With r2SCAN, we obtain for Pd₉Cu₂Bi [P4/mmm] a Pd 4d contribution to N(EF) in states per eV per Pd atom of 0.94, a Cu 3d contribution to N(EF) in states per eV per Cu atom of 0.18, a Bi 6s contribution to N(EF) in states per eV per Bi atom of 0.048 and a Bi 6p contribution to N(EF) in states per eV per Bi atom of 0.36.
Calculations on FrSH [I4/m] with r2SCAN+rVV10 yield a ΔE_hull of 0.0 meV per atom, a mass per unit volume of 5.30 g cm⁻³ and a formation energy with SOC of -0.927 eV atom⁻¹.
Calculations on ZrBr₂Cl₆ [C2/c] with HSE06 yield a computed Eg^dir of 3.48 eV and a computed SOC-corrected band gap of 3.38 eV.
Calculations on Sr₂CeMnO₆ [P2₁/c] with r2SCAN+U yield a m* of holes at 3° from the normal to (001) of 5.1 mₑ, a mh* along b of 5.3 mₑ and a hole eff. mass (3° from a) of 5.8 mₑ.
With r2SCAN, we obtain for C15 ZrMo2 [Fd-3m] a mean net atomic charge of Zr from Bader analysis of 1.43 e and a mean net atomic charge of Mo from Bader analysis of -0.71 e.
With r2SCAN, we obtain for Zr₄Ta₂Ge₃C₃ [C2/c] a ⟨V_Bader⟩(Zr) of 13.3 Å3, a ⟨V_Bader⟩(Ta) of 13.8 Å3, a ⟨V_Bader⟩(Ge) of 22.3 Å3 and a ⟨V_Bader⟩(C) of 13.2 Å3.
With r2SCAN shifted to the HSE06 gap, we obtain for TlPaOS₂ [P4/mmm] a computed offset of the absorption onset above the band gap of 0.04 eV, an E_onset (direct absorption, α = 10/μm) of 2.46 eV, an absorption coefficient at 589 nm from direct transitions of 0.00 per μm and a maximum theoretical PV efficiency for a 0.5-micrometer-thick absorber (direct absorption only) of 15.1 %.
With r2SCAN, we obtain for 151Eu Mössbauer spectroscopy of BaEuAu₂ [Pmn2₁] a europium isomer shift referenced to EuF₃ of -6.9 mm/s, a Eu Mössbauer quadrupole coupling constant e²qQ of 9.52 mm/s, a europium electric field gradient (Vzz) of 7.58 ×10²¹ V/m² and a Eu-site field-gradient asymmetry parameter of 0.48.
With r2SCAN, we obtain for Mn₃Fe [Pmmm] an iron electric field gradient (Vzz) of -2.84 ×10²¹ V/m² and a Fe-site field-gradient asymmetry parameter of 0.24.
Calculations on Mg₃Al₈ [C2/m] with r2SCAN yield a real dielectric function ε1(633 nm) of -44 and an ε2 at 633 nm of 33.
Calculations on Nb₄GeC₂S [P-6m2] with r2SCAN yield a plasma frequency of 4.71 eV, a r.m.s. Fermi speed of 5.25 ×10⁵ m/s, a λ × ρ0 of 12.6 ×10⁻¹⁶ Ω m², a ħω_p,min of 4.65 eV, a largest intraband plasma frequency of 4.73 eV and a ρ × λ (best axis) of 12.1 ×10⁻¹⁶ Ω m².
With r2SCAN+rVV10, we obtain for Rb₂Mg₃SiAs₄ [C222] a mh* along b of 0.50 mₑ, an effective hole mass parallel to a of 0.93 mₑ and a c-axis hole mass mh,c of 2.0 mₑ.